{"compound": "cerium-doped tetragonal-phase Hf0.5Zr0.5O2 (P42/nmc), doping level 12.5% of cation sites", "system": "epitaxially strained to the (111) plane of the polar phase at 0% biaxial strain, in its own lowest-energy orientation, single Hf14Zr14Ce4O64 SQS", "method": "r2SCAN+rVV10", "remark": "this method missed its lab check; the tetragonal cell is distorted, and is tetragonal only on average", "energy relative to the polar orthorhombic Pca2_1 film [meV per formula unit]": 30.2}
{"compound": "a-HfO2/a-InGaZnO4 stack", "system": "model's only O atom bonded to two Hf, one Ga and one Zn in the amorphous HfO2 in a stack", "method": "PBEsol on HSE06 geometries", "remark": "atoms' shifts narrowly missed their lab check; one small model of the interface", "initial-state XPS shift of the O 1s line relative to its mean position within the amorphous HfO2 [eV]": 0.42}
{"compound": "third transition state in the aqueous cleavage of the Sn-O bond of SnF3-OSi(OH)3 (a cluster model of a silicate of Sn) by H2O2 (keeping its O-O bond)", "system": "3 further explicit waters, etchant at 1 mol/L, a path on which the metal first binds the new group; at this point: Sn-O breaks", "method": "B3LYP-D4/C-PCM", "Sn(central)–O(leaving) bond length [Å]": 2.700, "imag. freq. (abs. value) [cm^-1]": 74}
{"compound": "bare Ge(100), with buckled dimers (p(2×2))", "system": "N atom (bonded to 2 C and Si) of intact adsorbed SiH3(NiPr2), coverage 0.78 per nm²", "method": "r2SCAN on r2SCAN+rVV10 geometries", "net Bader charge of the nitrogen atom in the ground state [e]": -1.55, "Bader charge on core-ionised N, counting the hole's positive charge [e]": -1.33, "increase in the adsorbate's Bader electron population with the core hole (an overestimate of the charge transfer)": 0.22}
{"compound": "the intermediate in the aqueous cleavage of the Ge-O bond of Ge(GeH3)3-OGeH3 (a cluster model of germanium's native oxide) by HF", "system": "3 further explicit waters, etchant at 1 mol/L, associative path; at this point: adduct", "method": "ωB97M-V/SMD//B3LYP-D4", "WBI of the Ge–O bond to the leaving group": 0.17, "intrinsic atomic orbital partial charge on the central germanium atom [e]": 0.45, "IAO atomic charge on the departing O atom [e]": -0.84, "Wiberg bond order (WBO) of the new germanium–fluorine bond": 0.45}
{"compound": "gaseous NiF(iPr-amd)", "system": "name: (N,N'-diisopropylacetamidinato)fluoronickel", "method": "B2GP-PLYP-D3(BJ)//ωB97X-D3(BJ)", "remark": "not checked against measurements; the double hybrid and the other functionals disagree; spin-contaminated; an electronic state is unsure", "vertical first electron affinity [eV]": -0.07}
{"compound": "the gas-phase reaction MoO2Br2 + Si(NH2)(OSiH3)3 → MoO(OSi(OSiH3)3)(NH2)Br2", "system": "second reactant: a molecular model of an amino group on oxide; surface modeled: silicon oxynitride", "method": "ωB97X-D3(BJ)", "remark": "another of the model's groups binds in the highest saddle, which may lie too low", "activation entropy at 298 K and 1 bar relative to the separated reactants on the singlet surface [J/(mol K)]": -257.1, "ZPE contribution to ΔH‡ relative to the separated reactants on the singlet surface [kJ/mol]": 12.6}
{"compound": "W", "space_group": "Im-3m", "system": "Ta_W at a ⟨100⟩-type edge dislocation, ⟨100⟩(011) slip system, dislocation line along ⟨011⟩, one defect every 8.9 Å along the dislocation", "method": "PBEsol", "shortest bond length of Ta at the dislocation core [Å]": 2.82, "q_Löwdin(Ta) at the dislocation core [e]": 0.13, "core-centre distance of the minimum-energy site [Å]": 3.2, "excess Voronoi volume of the lowest-energy site, evaluated in the undecorated dislocation core [%]": 18.6}
{"compound": "Al(C2H5)I2 on the Al/Cu-terminated (101) facet of the θ phase of CuAl2", "method": "optB88-vdW//rev-vdW-DF2", "remark": "the same calculation in rev-vdW-DF2 missed its lab check on binding energies; some starts fell apart, so it may be short-lived", "harmonic free energy of adsorption at 10 Pa and 200 °C [eV]": -0.51, "harmonic free energy of adsorption at 10 Pa and 300 °C [eV]": -0.24, "harmonic free energy of adsorption at 10 Pa and 400 °C [eV]": 0.03}
{"compound": "amorphous ternary oxide containing indium and gallium in a mole ratio of 2 to 1", "system": "O atom (neighbours Ga at 2.02 Å (which has 5 O), Ga at 2.02 Å (5 O), In at 2.11 Å (5 O), In at 2.36 Å (6 O); 3.03 Å from the defect) at an O vacancy (charge 0; the missing O was bonded to 2 In and 2 Ga; nearest metals In at 1.8 Å, Ga at 1.8 Å, In at 2.1 Å, Ga at 2.3 Å and Ga at 3.7 Å)", "method": "r2SCAN with a full core hole", "remark": "such values missed their lab check; a learned potential made the glass", "chemical shift of the O K absorption edge onset vs. the same atom with the defect absent [eV]": 0.01, "O K-edge absorption centroid shift relative to the same atom without the defect [eV]": 0.20}
{"compound": "4H-SiC", "system": "Al_{Si}–C_{i} complex, 4H polytype, charge +1, on the Si site with 4 C at 1.89 to 1.90 Å and the C site with 4 Si at 1.89 Å, atom: Si with 4 C at 1.84 to 1.88 Å, 2.6 Å from the defect", "method": "HSE06 ΔSCF on r2SCAN geometries", "remark": "such values missed their lab check; the frozen core may make Si's shifts 10 to 20% too large", "Si 2p BE shift referenced to the same crystallographic site in the pristine host [eV]": 0.90, "Si 2p core-level shift with respect to the site-averaged pristine bulk value [eV]": 0.92}
{"compound": "one Ar atom on free-standing graphene with a divacancy", "method": "r2SCAN+rVV10", "remark": "r2SCAN+rVV10 missed its lab check on the few such cases measured; bonds of the sheet break open; the top is a crossing of two spin states, not a saddle; the spin crossing may be too high", "potential energy at the permeation saddle point relative to infinite gas–sheet separation [eV]": 7.22, "penetration barrier relative to the physisorption minimum [eV]": 7.33}